Calculated properties

According to GLLB-SC, CsPt2O3 (P-3m1) has a theoretical difference between the direct and fundamental band gaps (GLLB-SC) of 0.13 eV.